Computed values

clean Cu(111) surface, reaction C4H3S* + H2 → thiophene + H* at a full inhibitor layer of thiophene (bound by thiophene → C4H3S* + ½ H2; 4.7 per nm²), 1.48 nm² cell, gas at 10 Pa / transition-state theory on rev-vdW-DF2//r2SCAN+rVV10 (remark: r2SCAN+rVV10 missed its lab check on layers' densities and losses) / Arrhenius activation energy of the surface reaction starting from the adsorbed state at 250 °C: 1.04 eV / log10 of the surface reaction rate constant relative to the adsorbed state, k in s⁻¹, T = 250 °C: -0.2 / common logarithm of the rate coefficient for the reverse process (per second) at 250 °C: -3.4 / −k_B d ln k_des/d(1/T) of the gaseous product at 250 °C: 0.51 eV / log10 k in s⁻¹ for the product desorption step at 250 °C: 10.8 / log10 of the reactive sticking coefficient at 250 °C: -12.8
amorphous SiO2 film surface with an areal OH density of 4.1/nm², reaction [C2H3O2]* + Mo(MeCp)(CO)2(NO) → [C2H3O2]Mo(MeCp)(CO)(NO)* + CO (Mo(MeCp)(CO)2(NO) = dicarbonyl(methylcyclopentadienyl)(nitrosyl)molybdenum) at a full inhibitor layer of acetic acid (bound by AcOH + OH* → C2H3O2* + H2O; 3.4 per nm²), less one molecule per cell,, 1.45 nm² cell, gas at 10 Pa / transition-state theory on HSE06-D3(BJ)//r2SCAN+rVV10 (remark: not checked against measurements; from a constrained structure, not a true saddle; one patch of a glass that a learned potential made; the slab has a lower form; with estimated vibrations) / Arrhenius activation energy of the surface reaction starting from the adsorbed state at 250 °C: 1.60 eV / log10 of the surface reaction rate constant relative to the adsorbed state, k in s⁻¹, T = 250 °C: -2.9 / common logarithm of the rate coefficient for the reverse process (per second) at 250 °C: 11.9 / log10 of the reactive sticking coefficient at 250 °C: -14.4
m-HfO2(-111) with surface chlorine in both bridging (6.9 nm⁻²) and terminal (2.3 nm⁻²) positions, reaction Ru(tmm)(CO)3 → Ru(tmm)(CO)2* + CO (Ru(tmm)(CO)3 = tricarbonyl(trimethylenemethane)ruthenium), 1.31 nm² cell, gas at 10 Pa / transition-state theory on optB88-vdW//r2SCAN+rVV10 (remark: r2SCAN+rVV10 missed its lab check on sticking probabilities; includes the strain of a crowded layer) / Arrhenius activation energy of the surface reaction starting from the adsorbed state at 250 °C: 1.75 eV / log10 of the surface reaction rate constant relative to the adsorbed state, k in s⁻¹, T = 250 °C: -2.8 / common logarithm of the rate coefficient for the reverse process (per second) at 250 °C: 7.9 / log10 of the reactive sticking coefficient at 250 °C: -14.8
clean W(110) surface, reaction HfCl4 → HfCl3* + Cl* at a full inhibitor layer of phenol (bound by phenol → C6H5O* + ½ H2; 2.7 per nm²), less one molecule per cell,, 1.48 nm² cell, gas at 10 Pa / transition-state theory on rev-vdW-DF2//r2SCAN+rVV10 (remark: not checked against measurements; with estimated vibrations) / Arrhenius activation energy of the surface reaction starting from the adsorbed state at 250 °C: 0.77 eV / log10 of the surface reaction rate constant relative to the adsorbed state, k in s⁻¹, T = 250 °C: 5.7 / common logarithm of the rate coefficient for the reverse process (per second) at 250 °C: 10.2 / log10 of the forward turnover frequency in s⁻¹ at 250 °C, neglecting the reverse reaction: 4.1
amorphous Si3N4 with 4.3×10¹⁴ cm⁻² NH2 and 4.3×10¹⁴ cm⁻² NH, reaction [C2H4S2]H* + Ru(EtCp)2 → [C2H4S2]Ru(EtCp)* + EtCpH (Ru(EtCp)2 = bis(ethylcyclopentadienyl)ruthenium) at a full inhibitor layer of 1,2-ethanedithiol (bound by ethanedithiol + NH2* → C2H5S2* + NH3; 3.4 per nm²), less one molecule per cell,, 1.16 nm² cell, gas at 10 Pa / transition-state theory on HSE06-D3(BJ)//r2SCAN+rVV10 (remark: not checked against measurements; a lower path may exist; its edge-sharing tetrahedra may be unusually reactive; one patch of a glass that a learned potential made; the reference layer relaxed to a lower form; the slab has a lower form; with estimated vibrations) / Arrhenius activation energy of the surface reaction starting from the adsorbed state at 250 °C: 1.77 eV / log10 of the surface reaction rate constant relative to the adsorbed state, k in s⁻¹, T = 250 °C: -3.2 / common logarithm of the rate coefficient for the reverse process (per second) at 250 °C: 4.0 / log10 of the forward turnover frequency in s⁻¹ at 250 °C, neglecting the reverse reaction: -9.5
clean Ru(0001) surface, reaction AlH3(NMe3) → AlH2(NMe3)* + H* (AlH3(NMe3) = trihydrido(trimethylamine)aluminium) at a full inhibitor layer of butanethiol (bound by BuSH → C4H9S* + ½ H2; 5.7 per nm²), 1.57 nm² cell, gas at 10 Pa / transition-state theory on optB88-vdW//r2SCAN+rVV10 (remark: not checked against measurements; from a constrained structure, not a true saddle; other bonds change too; the inhibitors move aside, over an unknown barrier; the top may be a constrained point on the way into the layer; with estimated vibrations) / Arrhenius activation energy of the surface reaction starting from the adsorbed state at 250 °C: 2.51 eV / log10 of the surface reaction rate constant relative to the adsorbed state, k in s⁻¹, T = 250 °C: -12.1 / common logarithm of the rate coefficient for the reverse process (per second) at 250 °C: -5.0 / log10 of the reactive sticking coefficient at 250 °C: -25.5
bare TiN(100) surface, reaction [CH3O3S]* + MoO2Cl2 → Cl* + [CH3O3S]MoO2Cl* at a full inhibitor layer of methanesulfonic acid (bound by MeSO3H → CH3SO3* + ½ H2; 5.6 per nm²), 1.78 nm² cell, gas at 10 Pa / transition-state theory on r2SCAN+rVV10 (remark: not checked against measurements; from a constrained structure, not a true saddle; its electronic state is in doubt; with estimated vibrations) / Arrhenius activation energy of the surface reaction starting from the adsorbed state at 400 °C: 4.40 eV / log10 of the prefactor of the reaction from the adsorbed state in s⁻¹ at 400 °C: 10.5 / log10 of the surface reaction rate constant relative to the adsorbed state, k in s⁻¹, T = 400 °C: -22.4